Calculated properties

At the DFT-HSE06 level, an O vacancy with added NH near the interface of amorphous Al2O3 on amorphous InGaZnO4 (1.5 Å into the amorphous InGaZnO4 from interface 1) (remark: one site in one model; a nearby site is lower; a lower state of another sort isn't counted; a lower structure may be missing; the passivant doesn't stay bonded at the defect; includes a wider rearrangement of the stack; an unsure charge correction; not checked against measurements) shows a binding energy (positive if bound) relative to a free NH radical (Fermi level at the VBM of amorphous InGaZnO4) of 10.08 eV and a binding energy (positive if bound) relative to a free NH radical (Fermi level at mid-gap of amorphous InGaZnO4) of 4.83 eV.